{"compound": "F1 Sb1 Sr1 Zn1", "space_group": "P4/nmm", "method": "DFT-r2SCAN", "cell volume per atom [A^3/atom]": 21.8}
{"compound": "RbTlFeCl4", "space_group": "P-1", "method": "DFT-HSE06", "max. abs. magnetic moment per Fe atom (within atomic spheres) [μ_B]": 3.46}
{"compound": "In4 Rb1", "space_group": "I4/mmm", "method": "DFT-r2SCAN", "Vzz(Rb) [×10²¹ V/m²]": 1.02, "quadrupole asymmetry parameter for rubidium": 0.00, "magnitude of CQ(Rb) [MHz]": 3.29, "highest NQR transition frequency for Rb [MHz]": 1.65}
{"compound": "La2ScAl", "space_group": "P21/m", "method": "DFT-r2SCAN", "energy width ΔE of the hyperbolic window [eV]": 0.00, "absorptive part ε2 of the interband dielectric function averaged from 800 to 2500 nm": 43}